Calculations on CdPtNiPb (F-43m) with r2SCAN-L yield a formation energy of 0.0 eV/atom. With vdW-DF2, we obtain for Mg2Cd3SSe4 (R3m) (+0.75% biaxial strain in the (0001) plane) a calculated smallest direct gap of 0.652 eV. Calculations on monoclinic K₂PbTiTe₄ (P2/m, #10) with rev-vdW-DF2 (remark: doubtful: it includes the strain energy of another functional's geometry) yield a formation energy of -0.7 eV/atom. With PBEsol+D3(BJ), we obtain for monoclinic SrLaAgSe₃ (C2/m, #12) (remark: doubtful: it includes the strain energy of another functional's geometry) a formation energy of -1.6 eV/atom. With HSE06, we obtain for hexagonal HfMoNi₆ (P6̄m2, #187) a formation energy of -0.2 eV/atom. With rev-vdW-DF2, we obtain for rhombohedral LaYO₃ (R3̄, #148) a calculated smallest direct gap of 4.315 eV. Calculations on hexagonal ordered Hf₀.₅Ti₀.₅Al₃ (P6̄m2, #187) with r2SCAN+D3(BJ) yield a volume of 16 Å³/atom. With PBEsol, we obtain for HfZrNi4Al2 (P-6m2) a lowest optical phonon at the zone centre (negative if imaginary) of 116.0 cm⁻¹, a resistivity from phonons at 300 K (in the basal plane) of 19.35 μΩ cm, a resistivity from phonons at 300 K (along c) of 24.47 μΩ cm, an electron-phonon coupling constant λ of 0.413 and an electrons' mean free path at 300 K of 5.426 nm. With PBEsol, we obtain for orthorhombic Ti₄Ru₃Al (Pmmm, #47) a formation energy of -0.6 eV/atom. Calculations on Mo2RuNi (Cmmm) with r2SCAN yield a formation energy of 0.1 eV/atom. With SevenNet-0 (machine-learned potential), we obtain for orthorhombic ZrMo₃CN (Imm2, #44) (remark: without LO-TO splitting) a highest zone-center phonon frequency of 602 cm-1. Calculations on FeNi5 (P-62m) with MACE-MPA-0 (machine-learned potential) yield a bulk modulus of 199 GPa. With PET-OMAD-S (machine-learned potential), we obtain for BaSrMgAs2 (Cmc21) a volume of 30 Å³/atom. Calculations on tetragonal CaLa₂Li₃ (P4/mmm, #123) with r2SCAN (remark: without LO-TO splitting) yield a highest zone-center phonon frequency of 301 cm-1. With r2SCAN+SOC, we obtain for tetragonal ScMgAu₂ (P4/mmm, #123) (remark: doubtful) a mean Fermi velocity of 6.558 10⁵ m/s. With SCAN, we obtain for In2GaN2As (P3m1) a calculated band gap of 0.0 eV.